DFT results

Formula	Space group	System	Theory	Remark	Isotropic hyperfine interaction with the ²⁹Si nucleus [MHz]	²⁹Si dipolar hyperfine coupling T (A∥ = a_iso + 2T) [MHz]
diamond cubic Si	Fd-3m	B on Si's site next to interstitial Cr, charge 0, spin 5/2, about C3v symmetry, nucleus: Si with 1 B at 2.16 Å, 3 Si at 2.37 to 2.46 Å and 1 Cr at 2.59 Å, 2.59 Å from the atom with the most spin, mean of 3 alike	DD-PBE0 on HSE06 geometries	the isotropic part lacks core polarization	4.27	-1.68